Calculated properties

| Formula | Case | Functional | Remark | Result |
|---|---|---|---|---|
| hydroxylated (101) face of α-cristobalite (SiO2) bearing 4.9 Q³ silanols per nm² | etch step (*NH)Si(CH3)3 + HF(g) → *NH2 + SiF(CH3)3(g) (HF breaking the last Si-N back bond), 1.63 nm² cell | transition-state theory on HSE06-D3(BJ)//r2SCAN+rVV10 with a ωB97M-V cluster correction | r2SCAN+rVV10 missed its lab check on barriers; a higher saddle may lie on the way; the saddle covers only a later part of the step | log10 of the rate of crossing the barrier in s⁻¹ (from the gas at 1 Torr, per free site, 250 °C) 2.5; log10 of the rate of crossing the barrier in s⁻¹ (from the gas at 1 Torr, per free site, 600 °C) 2.1; log10 of the rate constant of crossing the barrier in s⁻¹ (from the adsorbed state, 25 °C) 3.4; log10 of the rate constant of crossing the barrier in s⁻¹ (from the adsorbed state, 250 °C) 7.3; log10 of the rate constant of crossing the barrier in s⁻¹ (from the adsorbed state, 600 °C) 9.5 |
| H-covered Ge(111) with one adatom bound to each topmost Ge | etch step (*Ge)3GeBr + HBr(g) → (*Ge)2GeBr2 + *GeH (HBr breaking the Ge-Ge back bond), 1.25 nm² cell | transition-state theory on HSE06-D3(BJ)//r2SCAN+rVV10 with a ωB97M-V cluster correction | r2SCAN+rVV10 missed its lab check on barriers | log10 of the rate of crossing the barrier in s⁻¹ (from the gas at 1 Torr, per free site, 25 °C) -29.5; log10 of the rate of crossing the barrier in s⁻¹ (from the gas at 1 Torr, per free site, 250 °C) -15.6; log10 of the rate of crossing the barrier in s⁻¹ (from the gas at 1 Torr, per free site, 600 °C) -8.1; log10 of the rate constant of crossing the barrier in s⁻¹ (from the adsorbed state, 25 °C) -23.1; log10 of the rate constant of crossing the barrier in s⁻¹ (from the adsorbed state, 250 °C) -7.9 |